Computed values

Within DFT-r2SCAN, a neutral Al vacancy (site 5 of 5) in InGa2Al5N8 [P3m1] (64-atom cell) is found to have an avg. 1NN radial relaxation around the defect (+ outward, − inward) of 0.220 angstrom and a maximum host-atom displacement of 0.223 angstrom.